Computed values

Crystal & System & Functional & Remark & P–Si nearest-neighbour bond length for charge -4 [angstrom] & Displacement of P from the lattice site in charge state -4 [angstrom] \\
\hline
β-silicon nitride & point defect P$_\text{N}$, Wyckoff letter h, multiplicity 6, 3-fold coordinated by Si, mean bond length 1.74 Å & HSE06 & this charge state isn't settled & 2.15 & 1.98 \\